r2SCAN with a full core hole gives an O atom (neighbours Zn at 1.93 Å (which has 4 O), In at 2.09 Å (5 O), In at 2.09 Å (5 O), In at 2.41 Å (6 O)) in amorphous multicomponent oxide with In, Ga and Zn cations in a mole ratio of 2:1:2 (defect-free, quenched sample 2, 1 eV broadening, energy scale calibrated to ZnO's measured peak) (remark: such values missed their lab check; a learned potential made the glass) an oxygen K-edge XAS onset (0.25 Mb cross-section threshold) of 531.45 eV, a center of mass of the O K-edge XAS spectrum between 528 and 548 eV of 538.63 eV, an O K-edge XAS peak position (1st of 4 peaks) of 532.4 eV, an O K-edge absorption peak energy (2nd of 4 peaks) of 534.7 eV, an oxygen K-edge NEXAFS peak position (3rd peak out of 4) of 539.2 eV and an O K-edge XANES peak energy (peak 4 of 4) of 543.2 eV.
r2SCAN with half a core hole predicts that the mean spectrum of 8 random O atoms in indium zinc oxide (amorphous, 1 In per 5 Zn) (defect-free, quenched sample 1, 1 eV broadening, energy scale calibrated to ZnO's measured peak) (remark: such values missed their lab check; a learned potential made the glass) has an oxygen K-edge XAS onset (0.25 Mb cross-section threshold) of 531.75 eV, a center of mass of the O K-edge XAS spectrum between 528 and 548 eV of 538.74 eV and an energy position E_max of the only O K-edge XAS maximum of 536.5 eV.
r2SCAN with a full core hole gives an O atom (neighbours Ga at 1.82 Å (which has 4 O), Ga at 1.83 Å (4 O), Zn at 2.02 Å (5 O)) in amorphous Ga-Zn oxide (Ga:Zn = 5:1) (defect-free, quenched sample 3, 1 eV broadening, energy scale calibrated to ZnO's measured peak) (remark: such values missed their lab check; a learned potential made the glass) an oxygen K-edge XAS onset (0.25 Mb cross-section threshold) of 532.80 eV, a center of mass of the O K-edge XAS spectrum between 528 and 548 eV of 538.51 eV and an energy position E_max of the only O K-edge XAS maximum of 534.6 eV.
r2SCAN with half a core hole gives an O atom (neighbours Ga at 1.84 Å (which has 4 O), Ga at 1.88 Å (4 O), Zn at 1.95 Å (4 O)) in amorphous multicomponent oxide with In, Ga and Zn cations in a mole ratio of 1:1:2 (defect-free, quenched sample 7, 1 eV broadening, energy scale calibrated to ZnO's measured peak) (remark: such values missed their lab check; a learned potential made the glass) an oxygen K-edge XAS onset (0.25 Mb cross-section threshold) of 532.62 eV, a center of mass of the O K-edge XAS spectrum between 528 and 548 eV of 539.16 eV, an O K-edge XAS peak position (1st of 3 peaks) of 534.9 eV, an O K-edge absorption peak energy (2nd of 3 peaks) of 537.6 eV and an oxygen K-edge NEXAFS peak position (3rd peak out of 3) of 540.8 eV.
r2SCAN with half a core hole gives an O atom (neighbours Zn at 1.92 Å (which has 4 O), In at 2.08 Å (5 O), Zn at 2.14 Å (4 O), In at 2.20 Å (6 O)) in indium zinc oxide (amorphous, 1 In per 2 Zn) (defect-free, quenched sample 2, 1 eV broadening, energy scale calibrated to ZnO's measured peak) (remark: such values missed their lab check; a learned potential made the glass) an oxygen K-edge XAS onset (0.25 Mb cross-section threshold) of 531.42 eV, a center of mass of the O K-edge XAS spectrum between 528 and 548 eV of 538.79 eV, an O K-edge XAS peak position (1st of 4 peaks) of 533.6 eV, an O K-edge absorption peak energy (2nd of 4 peaks) of 536.1 eV, an oxygen K-edge NEXAFS peak position (3rd peak out of 4) of 538.5 eV and an O K-edge XANES peak energy (peak 4 of 4) of 543.0 eV.
r2SCAN with half a core hole predicts that an O atom (of a hydroxyl; neighbours Ga at 1.85 Å (which has 4 O), In at 2.21 Å (6 O); H at 1.000 Å; 1.0 Å from the defect) at interstitial H (charge +1; as a hydroxyl; nearest metals Ga at 2.4 Å, In at 2.6 Å, In at 2.9 Å, Zn at 3.0 Å and Ga at 3.1 Å) in amorphous In-Ga-Zn oxide (In:Ga:Zn = 2:3:1) (1 eV broadening, energy scale calibrated to ZnO's measured peak) (remark: such values missed their lab check; a learned potential made the glass; includes a lasting rearrangement of the glass) has an oxygen K-edge XAS onset (0.25 Mb cross-section threshold) of 533.64 eV, a center of mass of the O K-edge XAS spectrum between 528 and 548 eV of 540.39 eV, an O K-edge XAS peak position (1st of 2 peaks) of 536.1 eV and an O K-edge absorption peak energy (2nd of 2 peaks) of 540.4 eV.
r2SCAN with half a core hole gives an O atom (neighbours Ga at 1.80 Å (which has 4 O), Zn at 1.89 Å (4 O), In at 2.05 Å (5 O)) in amorphous multicomponent oxide with In, Ga and Zn cations in a mole ratio of 1:2:1 (defect-free, quenched sample 5, rearranged to a lower form, 1 eV broadening, energy scale calibrated to ZnO's measured peak) (remark: such values missed their lab check; a learned potential made the glass) an oxygen K-edge XAS onset (0.25 Mb cross-section threshold) of 531.96 eV, a center of mass of the O K-edge XAS spectrum between 528 and 548 eV of 539.27 eV, an O K-edge XAS peak position (1st of 4 peaks) of 534.8 eV, an O K-edge absorption peak energy (2nd of 4 peaks) of 536.3 eV, an oxygen K-edge NEXAFS peak position (3rd peak out of 4) of 538.6 eV and an O K-edge XANES peak energy (peak 4 of 4) of 540.6 eV.
LAK with a full core hole on r2SCAN geometries gives an O atom (neighbours Zn at 1.90 Å (which has 3 O), Zn at 1.97 Å (4 O), Zn at 2.02 Å (4 O), Zn at 2.05 Å (4 O); 2.74 Å from the defect) at an O vacancy (charge +2; the missing O was bonded to 1 Ga and 3 Zn; nearest metals Zn at 2.3 Å, Zn at 2.5 Å, Zn at 2.6 Å, Ga at 2.8 Å and Zn at 3.2 Å) in amorphous multicomponent oxide with In, Ga and Zn cations in a mole ratio of 1:3:6 (1 eV broadening, energy scale calibrated to ZnO's measured peak) (remark: such values missed their lab check; a learned potential made the glass; includes a lasting rearrangement of the glass) an oxygen K-edge XAS onset (0.25 Mb cross-section threshold) of 531.96 eV, a center of mass of the O K-edge XAS spectrum between 528 and 548 eV of 538.25 eV, an O K-edge XAS peak position (1st of 2 peaks) of 534.0 eV and an O K-edge absorption peak energy (2nd of 2 peaks) of 537.0 eV.
r2SCAN with a full core hole gives an O atom (of a hydroxyl; neighbours Ga at 1.94 Å (which has 5 O), Ga at 1.95 Å (5 O); H at 0.969 Å; 0.97 Å from the defect) at interstitial H (charge +1; as a hydroxyl; nearest metals Ga at 2.5 Å, Ga at 2.6 Å, Ga at 2.6 Å, Ga at 3.1 Å and Ga at 3.2 Å) in amorphous In-Ga-Zn oxide (In:Ga:Zn = 1:4:1) (1 eV broadening, energy scale calibrated to ZnO's measured peak) (remark: such values missed their lab check; a learned potential made the glass) an oxygen K-edge XAS onset (0.25 Mb cross-section threshold) of 533.69 eV, a center of mass of the O K-edge XAS spectrum between 528 and 548 eV of 540.03 eV, an O K-edge XAS peak position (1st of 3 peaks) of 536.2 eV, an O K-edge absorption peak energy (2nd of 3 peaks) of 540.9 eV and an oxygen K-edge NEXAFS peak position (3rd peak out of 3) of 544.1 eV.
LAK with a full core hole on r2SCAN geometries predicts that an O atom (neighbours Ga at 1.81 Å (which has 4 O), In at 2.11 Å (6 O), In at 2.34 Å (5 O); 3.36 Å from the defect) at an O vacancy (charge +2; the missing O was bonded to 1 Ga and 2 Zn; nearest metals Zn at 2.3 Å, Ga at 2.3 Å, Ga at 3.0 Å, Zn at 3.2 Å and Ga at 3.8 Å) in a-InGaZnO4 at a low density of 5.53 g/cm³ (1 eV broadening, energy scale calibrated to ZnO's measured peak) (remark: such values missed their lab check; a learned potential made the glass; includes a lasting rearrangement of the glass) has an oxygen K-edge XAS onset (0.25 Mb cross-section threshold) of 531.47 eV, a center of mass of the O K-edge XAS spectrum between 528 and 548 eV of 538.29 eV, an O K-edge XAS peak position (1st of 3 peaks) of 533.1 eV, an O K-edge absorption peak energy (2nd of 3 peaks) of 536.1 eV and an oxygen K-edge NEXAFS peak position (3rd peak out of 3) of 543.7 eV.
LAK with a full core hole on r2SCAN geometries gives the mean spectrum of 8 random O atoms in amorphous Ga-Zn oxide (Ga:Zn = 1:2) (defect-free, quenched sample 2, 1 eV broadening, energy scale calibrated to ZnO's measured peak) (remark: such values missed their lab check; a learned potential made the glass) an oxygen K-edge XAS onset (0.25 Mb cross-section threshold) of 532.28 eV, a center of mass of the O K-edge XAS spectrum between 528 and 548 eV of 538.59 eV and an energy position E_max of the only O K-edge XAS maximum of 534.4 eV.
LAK with a full core hole on r2SCAN geometries predicts that an O atom (neighbours Ga at 1.81 Å (which has 4 O), Zn at 1.92 Å (4 O), In at 2.07 Å (5 O)) in amorphous multicomponent oxide with In, Ga and Zn cations in a mole ratio of 3:2:1 (defect-free, quenched sample 2, 1 eV broadening, energy scale calibrated to ZnO's measured peak) (remark: such values missed their lab check; a learned potential made the glass) has an oxygen K-edge XAS onset (0.25 Mb cross-section threshold) of 532.12 eV, a center of mass of the O K-edge XAS spectrum between 528 and 548 eV of 538.86 eV, an O K-edge XAS peak position (1st of 3 peaks) of 534.8 eV, an O K-edge absorption peak energy (2nd of 3 peaks) of 537.7 eV and an oxygen K-edge NEXAFS peak position (3rd peak out of 3) of 546.5 eV.
r2SCAN with a full core hole gives an O atom (neighbours Ga at 2.04 Å (which has 5 O), In at 2.15 Å (6 O), In at 2.18 Å (6 O), In at 2.22 Å (6 O)) in indium gallium oxide (amorphous, 3 In per 1 Ga) (defect-free, quenched sample 5, 1 eV broadening, energy scale calibrated to ZnO's measured peak) (remark: such values missed their lab check; a learned potential made the glass) an oxygen K-edge XAS onset (0.25 Mb cross-section threshold) of 531.81 eV, a center of mass of the O K-edge XAS spectrum between 528 and 548 eV of 538.52 eV, an O K-edge XAS peak position (1st of 3 peaks) of 533.6 eV, an O K-edge absorption peak energy (2nd of 3 peaks) of 537.5 eV and an oxygen K-edge NEXAFS peak position (3rd peak out of 3) of 539.9 eV.
r2SCAN with half a core hole predicts that an O atom (neighbours Zn at 1.92 Å (which has 3 O), In at 2.06 Å (6 O), In at 2.09 Å (4 O); 2.63 Å from the defect) at an O vacancy (charge +2; the missing O was bonded to 3 In; nearest metals In at 2.4 Å, In at 2.5 Å, Zn at 2.8 Å, In at 3.2 Å and In at 3.4 Å) in indium zinc oxide (amorphous, 2 In per 1 Zn) (1 eV broadening, energy scale calibrated to ZnO's measured peak) (remark: such values missed their lab check; a learned potential made the glass) has an oxygen K-edge XAS onset (0.25 Mb cross-section threshold) of 531.16 eV, a center of mass of the O K-edge XAS spectrum between 528 and 548 eV of 538.26 eV, an O K-edge XAS peak position (1st of 2 peaks) of 533.4 eV and an O K-edge absorption peak energy (2nd of 2 peaks) of 541.3 eV.
r2SCAN with half a core hole predicts that an O atom (neighbours Ga at 1.84 Å (which has 4 O), Ga at 1.86 Å (5 O), Ga at 1.96 Å (5 O)) in gallium zinc oxide (amorphous, 2 Ga per 1 Zn) (defect-free, quenched sample 8, 1 eV broadening, energy scale calibrated to ZnO's measured peak) (remark: such values missed their lab check; a learned potential made the glass) has an oxygen K-edge XAS onset (0.25 Mb cross-section threshold) of 533.30 eV, a center of mass of the O K-edge XAS spectrum between 528 and 548 eV of 539.59 eV, an O K-edge XAS peak position (1st of 3 peaks) of 535.4 eV, an O K-edge absorption peak energy (2nd of 3 peaks) of 541.1 eV and an oxygen K-edge NEXAFS peak position (3rd peak out of 3) of 543.9 eV.
r2SCAN with half a core hole predicts that an O atom (of a hydroxyl; neighbours Ga at 2.00 Å (which has 5 O), In at 2.19 Å (5 O), In at 2.40 Å (6 O); H at 0.986 Å; 0.99 Å from the defect) at interstitial H (charge +1; as a hydroxyl; nearest metals Ga at 2.5 Å, In at 2.6 Å, Ga at 2.6 Å, In at 2.7 Å and In at 2.9 Å) in indium gallium oxide (amorphous, 1 In per 2 Ga) (1 eV broadening, energy scale calibrated to ZnO's measured peak) (remark: such values missed their lab check; a learned potential made the glass) has an oxygen K-edge XAS onset (0.25 Mb cross-section threshold) of 533.62 eV, a center of mass of the O K-edge XAS spectrum between 528 and 548 eV of 540.10 eV, an O K-edge XAS peak position (1st of 2 peaks) of 535.0 eV and an O K-edge absorption peak energy (2nd of 2 peaks) of 540.4 eV.
r2SCAN with half a core hole predicts that an O atom (neighbours In at 2.07 Å (which has 4 O), Zn at 2.08 Å (4 O), In at 2.16 Å (6 O), In at 2.21 Å (6 O)) in amorphous multicomponent oxide with In, Ga and Zn cations in a mole ratio of 3:1:1 (defect-free, quenched sample 7, 1 eV broadening, energy scale calibrated to ZnO's measured peak) (remark: such values missed their lab check; a learned potential made the glass) has an oxygen K-edge XAS onset (0.25 Mb cross-section threshold) of 531.46 eV, a center of mass of the O K-edge XAS spectrum between 528 and 548 eV of 538.57 eV, an O K-edge XAS peak position (1st of 3 peaks) of 534.1 eV, an O K-edge absorption peak energy (2nd of 3 peaks) of 537.0 eV and an oxygen K-edge NEXAFS peak position (3rd peak out of 3) of 539.6 eV.
r2SCAN with a full core hole predicts that an O atom (neighbours Ga at 1.90 Å (which has 4 O), In at 2.11 Å (5 O), In at 2.22 Å (6 O), Ga at 2.34 Å (6 O)) in indium gallium oxide (amorphous, 1 In per 1 Ga) (defect-free, quenched sample 6, 1 eV broadening, energy scale calibrated to ZnO's measured peak) (remark: such values missed their lab check; a learned potential made the glass) has an oxygen K-edge XAS onset (0.25 Mb cross-section threshold) of 531.89 eV, a center of mass of the O K-edge XAS spectrum between 528 and 548 eV of 538.44 eV, an O K-edge XAS peak position (1st of 4 peaks) of 533.6 eV, an O K-edge absorption peak energy (2nd of 4 peaks) of 537.0 eV, an oxygen K-edge NEXAFS peak position (3rd peak out of 4) of 540.4 eV and an O K-edge XANES peak energy (peak 4 of 4) of 543.3 eV.
r2SCAN with a full core hole predicts that an O atom (neighbours Zn at 1.91 Å (which has 4 O), In at 2.06 Å (5 O), In at 2.16 Å (6 O)) in amorphous multicomponent oxide with In, Ga and Zn cations in a mole ratio of 5:1:6 (defect-free, quenched sample 7, 1 eV broadening, energy scale calibrated to ZnO's measured peak) (remark: such values missed their lab check; a learned potential made the glass) has an oxygen K-edge XAS onset (0.25 Mb cross-section threshold) of 531.57 eV, a center of mass of the O K-edge XAS spectrum between 528 and 548 eV of 538.10 eV, an O K-edge XAS peak position (1st of 2 peaks) of 534.0 eV and an O K-edge absorption peak energy (2nd of 2 peaks) of 538.8 eV.
r2SCAN with half a core hole predicts that an O atom (neighbours Zn at 1.93 Å (which has 4 O), Zn at 1.98 Å (4 O), Zn at 1.99 Å (3 O), Zn at 2.23 Å (4 O); 3.94 Å from the defect) at an O vacancy (charge +2; the missing O was bonded to 4 Zn; nearest metals Zn at 2.0 Å, Zn at 2.2 Å, Zn at 2.6 Å, Zn at 2.9 Å and Zn at 3.3 Å) in gallium zinc oxide (amorphous, 1 Ga per 5 Zn) (1 eV broadening, energy scale calibrated to ZnO's measured peak) (remark: such values missed their lab check; a learned potential made the glass) has an oxygen K-edge XAS onset (0.25 Mb cross-section threshold) of 531.57 eV, a center of mass of the O K-edge XAS spectrum between 528 and 548 eV of 538.91 eV, an O K-edge XAS peak position (1st of 3 peaks) of 533.8 eV, an O K-edge absorption peak energy (2nd of 3 peaks) of 538.5 eV and an oxygen K-edge NEXAFS peak position (3rd peak out of 3) of 544.2 eV.
r2SCAN with a full core hole predicts that an O atom (neighbours Ga at 1.86 Å (which has 4 O), Ga at 1.88 Å (4 O), Zn at 2.04 Å (4 O); 3.5 Å from the defect) at an O vacancy (charge 0; the missing O was bonded to 2 Ga and 1 Zn; nearest metals Ga at 1.2 Å, Ga at 1.7 Å, Zn at 2.7 Å, Ga at 3.1 Å and Zn at 3.3 Å) in gallium zinc oxide (amorphous, 1 Ga per 1 Zn) (1 eV broadening, energy scale calibrated to ZnO's measured peak) (remark: such values missed their lab check; a learned potential made the glass) has an oxygen K-edge XAS onset (0.25 Mb cross-section threshold) of 532.72 eV, a center of mass of the O K-edge XAS spectrum between 528 and 548 eV of 538.35 eV, an O K-edge XAS peak position (1st of 3 peaks) of 534.7 eV, an O K-edge absorption peak energy (2nd of 3 peaks) of 537.1 eV and an oxygen K-edge NEXAFS peak position (3rd peak out of 3) of 540.9 eV.
r2SCAN with half a core hole predicts that an O atom (neighbours Zn at 1.95 Å (which has 4 O), Zn at 1.98 Å (4 O), In at 2.17 Å (5 O), In at 2.21 Å (6 O)) in indium zinc oxide (amorphous, 1 In per 1 Zn) (defect-free, quenched sample 7, 1 eV broadening, energy scale calibrated to ZnO's measured peak) (remark: such values missed their lab check; a learned potential made the glass) has an oxygen K-edge XAS onset (0.25 Mb cross-section threshold) of 531.58 eV, a center of mass of the O K-edge XAS spectrum between 528 and 548 eV of 538.57 eV, an O K-edge XAS peak position (1st of 3 peaks) of 534.2 eV, an O K-edge absorption peak energy (2nd of 3 peaks) of 537.6 eV and an oxygen K-edge NEXAFS peak position (3rd peak out of 3) of 541.7 eV.
LAK with a full core hole on r2SCAN geometries predicts that an O atom (neighbours In at 2.08 Å (which has 5 O), In at 2.11 Å (5 O), In at 2.18 Å (6 O); 2.24 Å from the defect) at an O vacancy (charge +2; the missing O was bonded to 3 In; nearest metals In at 2.2 Å, In at 2.3 Å, In at 2.5 Å, In at 3.4 Å and In at 3.4 Å) in indium gallium oxide (amorphous, 2 In per 1 Ga) (1 eV broadening, energy scale calibrated to ZnO's measured peak) (remark: such values missed their lab check; a learned potential made the glass) has an oxygen K-edge XAS onset (0.25 Mb cross-section threshold) of 531.31 eV, a center of mass of the O K-edge XAS spectrum between 528 and 548 eV of 538.15 eV, an O K-edge XAS peak position (1st of 3 peaks) of 532.9 eV, an O K-edge absorption peak energy (2nd of 3 peaks) of 536.7 eV and an oxygen K-edge NEXAFS peak position (3rd peak out of 3) of 540.9 eV.
LAK with a full core hole on r2SCAN geometries predicts that an O atom (of a hydroxyl; neighbours Ga at 1.86 Å (which has 4 O), In at 2.09 Å (6 O); H at 1.034 Å; 1.03 Å from the defect) at interstitial H (charge +1; as a hydroxyl; nearest metals Ga at 2.5 Å, Ga at 2.5 Å, In at 2.6 Å, Ga at 2.7 Å and In at 3.1 Å) in amorphous multicomponent oxide with In, Ga and Zn cations in a mole ratio of 2:2:1 (1 eV broadening, energy scale calibrated to ZnO's measured peak) (remark: such values missed their lab check; a learned potential made the glass) has an oxygen K-edge XAS onset (0.25 Mb cross-section threshold) of 533.43 eV, a center of mass of the O K-edge XAS spectrum between 528 and 548 eV of 539.79 eV, an O K-edge XAS peak position (1st of 4 peaks) of 534.7 eV, an O K-edge absorption peak energy (2nd of 4 peaks) of 537.4 eV, an oxygen K-edge NEXAFS peak position (3rd peak out of 4) of 540.3 eV and an O K-edge XANES peak energy (peak 4 of 4) of 543.1 eV.
r2SCAN with a full core hole gives the mean spectrum of 8 random O atoms in amorphous In-Ga-Zn oxide (In:Ga:Zn = 2:1:3) (defect-free, quenched sample 6, 1 eV broadening, energy scale calibrated to ZnO's measured peak) (remark: such values missed their lab check; a learned potential made the glass) an oxygen K-edge XAS onset (0.25 Mb cross-section threshold) of 531.82 eV, a center of mass of the O K-edge XAS spectrum between 528 and 548 eV of 538.39 eV, an O K-edge XAS peak position (1st of 2 peaks) of 534.2 eV and an O K-edge absorption peak energy (2nd of 2 peaks) of 538.3 eV.
r2SCAN with half a core hole predicts that an O atom (neighbours Zn at 2.02 Å (which has 4 O), In at 2.04 Å (4 O), Zn at 2.13 Å (4 O), In at 2.23 Å (6 O); 2.51 Å from the defect) at an O vacancy (charge +2; the missing O was bonded to 2 In and 2 Zn; nearest metals In at 2.1 Å, Zn at 2.2 Å, In at 2.6 Å, Zn at 2.8 Å and In at 3.4 Å) in amorphous In-Ga-Zn oxide (In:Ga:Zn = 5:1:3) (1 eV broadening, energy scale calibrated to ZnO's measured peak) (remark: such values missed their lab check; a learned potential made the glass) has an oxygen K-edge XAS onset (0.25 Mb cross-section threshold) of 531.12 eV, a center of mass of the O K-edge XAS spectrum between 528 and 548 eV of 538.18 eV, an O K-edge XAS peak position (1st of 3 peaks) of 535.6 eV, an O K-edge absorption peak energy (2nd of 3 peaks) of 538.4 eV and an oxygen K-edge NEXAFS peak position (3rd peak out of 3) of 540.2 eV.
r2SCAN with half a core hole gives an O atom (neighbours In at 2.06 Å (which has 5 O), In at 2.12 Å (6 O), In at 2.15 Å (6 O); 3.86 Å from the defect) at an O vacancy (charge +2; the missing O was bonded to 4 In; nearest metals In at 2.1 Å, In at 2.1 Å, In at 2.6 Å, In at 3.0 Å and In at 3.5 Å) in amorphous In2O3 (a-In2O3) (1 eV broadening, energy scale calibrated to ZnO's measured peak) (remark: such values missed their lab check; a learned potential made the glass) an oxygen K-edge XAS onset (0.25 Mb cross-section threshold) of 531.05 eV, a center of mass of the O K-edge XAS spectrum between 528 and 548 eV of 538.41 eV, an O K-edge XAS peak position (1st of 4 peaks) of 533.1 eV, an O K-edge absorption peak energy (2nd of 4 peaks) of 535.6 eV, an oxygen K-edge NEXAFS peak position (3rd peak out of 4) of 538.6 eV and an O K-edge XANES peak energy (peak 4 of 4) of 545.5 eV.
r2SCAN with half a core hole gives a hydroxyl's O at interstitial H (charge +1) in amorphous In-Ga-Zn oxide (In:Ga:Zn = 1:3:2) (remark: such values missed their lab check; a learned potential made the glass; some sites include a lasting rearrangement of the glass) an O K-edge onset (σ = 0.25 Mb, 1 eV broadening, calibrated to expt. ZnO peak, avg. of 35 sites) of 533.82 eV, a photon energy at which the O K-edge absorption cross-section rises to 0.25 Mb (lowest of 35 sites, 1 eV broadening, calibrated on the experimental ZnO peak) of 532.66 eV, a maximum O K-edge absorption onset over 35 sites (cross-section threshold 0.25 Mb, 1 eV broadening, calibrated to the measured ZnO peak) of 534.72 eV, an O K-edge NEXAFS onset scatter (1σ, N = 35 sites) of 0.49 eV, an onset energy E_onset of the O K absorption edge at 0.25 Mb (average of the 3 sites with a first coordination shell of 2 Ga, 1 eV broadening, calibrated against the measured ZnO peak) of 534.28 eV and a mean O K-edge onset energy of the 5 sites coordinated by 1 Ga and 1 Zn (at a cross section of 0.25 Mb, 1 eV broadening, aligned to the experimental ZnO peak) of 534.25 eV.